Simulation summary

At the hybrid DFT (HSE06) level, Na2CaTa2Nb2O8 in Amm2 shows a heat of formation of -2.49 eV atom⁻¹. At the DFT (r2SCAN) level, TaBeB in P-6m2 shows a heat of formation of -0.73 eV atom⁻¹.